tetragonal Y5PtZn4(101) (P4/mmm, #123) (film thickness 13.8 Å) was studied in DFT (PBEsol), where its average DOS within approximately ±0.2 eV of the Fermi level equals 1.004 states/eV per atom.

tetragonal Pd8Sn(110) (I4/mmm, #139) (film thickness 17.6 Å) was studied in DFT (r2SCAN), where its average DOS within approximately ±0.2 eV of the Fermi level equals 1.036 states/eV per atom.

Within DFT (PBEsol), monoclinic Ba2InTe4(100) (P2_1/m, #11) (film thickness 7.8 Å) is found to have an average DOS within approximately ±0.2 eV of the Fermi level of 0.097 states/eV per atom.

monoclinic PtSeTe (P2_1/m, #11) was studied in DFT (PBEsol), where its average DOS within approximately ±0.2 eV of the Fermi level equals 0.352 states/eV per atom.

Within DFT (PBEsol), tetragonal AgAl4(101) (I4/mmm, #139) (film thickness 11.4 Å) (remark: doubtful) is found to have an average DOS within approximately ±0.2 eV of the Fermi level of 0.440 states/eV per atom.

Within hybrid DFT (HSE06), orthorhombic Rh3Ga (Pmmn, #59) is found to have an average DOS within approximately ±0.2 eV of the Fermi level of 0.497 states/eV per atom.

trigonal Pd4Cu3Ga2(10-10) (P-3m1, #164) (film thickness 14.5 Å) was studied in hybrid DFT (HSE06), where its average DOS within approximately ±0.2 eV of the Fermi level equals 0.214 states/eV per atom.

Within DFT (r2SCAN), monoclinic NbW2Mo8(110) (C2/m, #12) (film thickness 8.3 Å) is found to have an average DOS within approximately ±0.2 eV of the Fermi level of 0.851 states/eV per atom.

tetragonal MoMn2Al (P4/mmm, #123) was studied in vdW-DF-C09, where its average DOS within approximately ±0.2 eV of the Fermi level equals 1.055 states/eV per atom, its average v_F equals 2.125 10⁵ m/s, its spin polarization near the Fermi level equals -36.70 % and its maximum spin magnetic moment on a single atom equals 0.321 μ_B.

A thin (001)-oriented layer of ZrAgAl (approximately 11 Å thick, indexed in the ordered unit cell, with Cu on the outermost Ag sites) was studied in DFT (PBEsol), where its average DOS within approximately ±0.2 eV of the Fermi level equals 0.632 states/eV per atom.

trigonal LaScNi2Sn2(10-10) (P-3m1, #164) (film thickness 3.8 Å) was studied in HSE03, where its average DOS within approximately ±0.2 eV of the Fermi level equals 1.229 states/eV per atom.

Within r2SCAN+SOC, rhombohedral YZrP2 (R-3m, #166) is found to have an average DOS within approximately ±0.2 eV of the Fermi level of 0.374 states/eV per atom and an average v_F of 6.503 10⁵ m/s.